antimony interstitial in amorphous Ti42Si8N50, relaxation started from the biggest holes in the network, averaged over sites; DFT-r2SCAN (remark: this method missed its lab check; a learned potential made the glass; the glass settled further at some sites; single hops understate the barrier to diffusion); barrier of the easiest single hop: 2.57 eV; solution energy at the easiest hop's saddle (against bulk Sb): 3.02 eV